First-principles data

HSE06@PBE predicts that LuKS2 (space group #166) (at p = 2 GPa) has a theoretical minimum direct band gap of 4.250 eV.
PBEsol gives Zn5HgTe6 (space group #6) a CBM effective mass of 0.06 m_e.
MACE-MPA-0 (machine-learned potential) predicts that RuHfB (space group #189) (remark: without LO-TO splitting) has a maximum zone-center phonon frequency (no LO-TO splitting) of 444 1/cm.
revPBE gives RuHfSr2O6 (space group #87) (under uniaxial strain of +1.2% in the [110] direction) a theoretical E_gap of 0.00 eV.